Formula & Space group & Case & Theory & Density of states within about 0.2 eV of the Fermi energy [states/eV per atom] & Average electron speed at the Fermi level [10⁵ m/s] \\
\hline
BNbV & No. 156 & in the NbVC lattice & DFT-PBE & 0.722 & 3.402 \\